We ran r2SCAN on Bi2EuO4I (001) in P4/mmm (top layer a half-occupied layer of I, then Bi, from the bulk band edges) and found that its E_vac − E_CBM is 6.26 eV.